Computed values

Q: What does HSE06@PBE give for chalcopyrite beryllium silicon nitride?
A: The calculated widest gap near the Fermi level is 4.921 eV and the calculated gap between filled and empty levels is 4.921 eV.

Experiment gives InGaP2 (phase not stated) a band gap of 1.86 eV (lattice-matched to GaAs; varies with ordering).
Task: estimate the DFT-PBE result for InGaP2 in Cm.
Answer: calculated widest gap near the Fermi level 0.731 eV and calculated gap between filled and empty levels 0.731 eV

Q: What does DFT (LDA) give for half-Heusler ScPtSb?
A: The calculated widest gap near the Fermi level is 0.669 eV and the calculated gap between filled and empty levels is 0.669 eV.

Task: estimate the DFT-PBEsol result for lead incorporated on the lithium sublattice (next to 2 Br and 4 Cl) in Li2ClBr in P4/mmm (1 in 16).
Answer: calculated widest gap near the Fermi level 3.048 eV and calculated gap between filled and empty levels 0.678 eV

Task: estimate the TPSS result for Ge substituting for Al in InGaAlN3 in P3m1 (1 in 4).
Answer: calculated widest gap near the Fermi level 0.223 eV and calculated gap between filled and empty levels 0.000 eV

Q: What does PBEsol0 give for Ga2S2Te in I41md?
A: The calculated widest gap near the Fermi level is 3.593 eV and the calculated gap between filled and empty levels is 3.593 eV.

Q: What does B3LYP give for nickel incorporated on the iron sublattice in Fe2TeSO8F2 in C2 (1 in 4)?
A: The calculated widest gap near the Fermi level is 2.657 eV, the calculated gap between filled and empty levels is 2.657 eV, the net spin moment of the cell is 4 μB and the largest spin moment on one atom is 3.988 μB.

Q: What does DFT (LDA) give for bismuth incorporated on the silicon sublattice in SnSiO4 in Cmmm (1 in 4)?
A: The calculated widest gap near the Fermi level is 0.939 eV and the calculated gap between filled and empty levels is 0.000 eV.

Q: What does DFT-PBE give for selenium incorporated on the arsenic sublattice (site 2 of 3) in GaAl5P3As3 in P1 (1 in 6)?
A: The calculated widest gap near the Fermi level is 1.178 eV and the calculated gap between filled and empty levels is 0.000 eV.

Q: What does DFT (r2SCAN) give for V substituting for Ti in TiGeO4 in C2/c (1 in 4)?
A: The calculated widest gap near the Fermi level is 0.997 eV and the calculated gap between filled and empty levels is 0.874 eV.

Task: estimate the LAK result for Ga3Al2As2Sb3 in Cm.
Answer: calculated widest gap near the Fermi level 0.222 eV and calculated gap between filled and empty levels 0.222 eV

Q: What does RPBE give for Pb2CdS2Se in P3m1?
A: The calculated widest gap near the Fermi level is 0.676 eV and the calculated gap between filled and empty levels is 0.676 eV.